formula  symmetry  experiment  functional  remark  formation energy per atom [eV/atom]
tetragonal BaAgSn  P4/nmm  -  PBEsol+D3(BJ)  doubtful: it includes the strain energy of another functional's geometry  -0.46
hexagonal ordered KZnP₀.₅As₀.₅  P6̄m2  -  GGA-PBEsol  -  -0.43
hexagonal SrNi₂Cu₃  P6/mmm  -  GGA-PBEsol  -  -0.03
orthorhombic W₂N  Pmmn  W2N (face-centred cubic, Fm-3m): formation enthalpy -17.2 kcal/mol  DFT-LDA  -  -0.44
cubic LuNi₄Au  F4̄3m  -  vdW-DF  doubtful: it includes the strain energy of another functional's geometry  -0.37
trigonal FrLi₃S₂  P3̄m1  -  GGA-PBEsol  -  -0.98
Sr3CaBr8  I4/mmm  -  SOGGA  -  -2.20
hexagonal Re₃N  P6̄m2  -  PET-MAD-S 1.6 (machine-learned potential)  -  -0.12
trigonal Au₂In₃  P3̄m1  -  MACE-MPA-0 (machine-learned potential)  -  -0.19
monoclinic CaGeTeSe  P2/m  -  GGA-PBEsol  -  -0.90
tetragonal Be₂CdPbSe₄  I4̄  -  DFT-LDA  -  -0.53
CsKCdO2  C2/m  -  GGA-PBEsol  -  -1.11
rhombohedral Lu₂AgC  R3̄m  -  WC  doubtful: it includes the strain energy of another functional's geometry  -0.33
triclinic ordered K₀.₅Rb₀.₅GaF₃  P1  -  SCAN  doubtful: it includes the strain energy of another functional's geometry  -2.77
tetragonal Hf₄GaP  I422  -  r²SCAN  -  -0.82
monoclinic ordered BiPTe₂I₁.₅Br₀.₅  Cm  -  DFT-LDA  doubtful: it includes the strain energy of another functional's geometry  -0.31
tetragonal MoPd₃  I4/mmm  -  r²SCAN  -  -0.04
cubic Tl₂PtCl₆  Fm3̄m  -  PET-OMAD-S (machine-learned potential)  -  -0.81
cubic ordered Si₀.₆₂₅Ge₀.₃₇₅  P4̄3m  -  GGA-PBEsol  -  0.01
cubic ZrIrZnIn  F4̄3m  -  HSE  -  -0.57
RuPt  P-3m1  -  DFT-LDA  -  0.01
orthorhombic B₅N₄Sb  Imm2  -  PET-OMat-S (machine-learned potential)  -  -0.28
tetragonal KO₈  I4mm  -  DFT-LDA  -  -0.56
cubic Pt₆Ag₂B  Fm3̄m  -  GGA-PBEsol  -  -0.10
Sn2TeSe4S2  C2  -  DFT-LDA  -  -0.24
tetragonal CaScSb  P4/nmm  -  HSE  doubtful: it includes the strain energy of another functional's geometry  -0.92
cubic Ba₂IrO₆  Fm3̄m  -  GGA-PBEsol  -  -1.69
Hg4SSe2Te  P4/mmm  -  r²SCAN  doubtful  -0.06
La2Cu2GeSi  P4mm  -  r²SCAN  -  -0.64
orthorhombic ordered Sn₀.₂₅Si₀.₇₅  Pmn2₁  -  PET-OMat-S (machine-learned potential)  -  0.11
rhombohedral ordered Ge₀.₉Si₀.₁  R3m  -  r²SCAN  -  0.01
trigonal WMoC  P3̄m1  -  GGA-PBEsol  -  -0.09